Ti4Mo3 (R-3m) was studied in WC, where its electronic DOS in a window of about ±0.2 eV centered on the Fermi energy equals 1.666 states/eV per atom.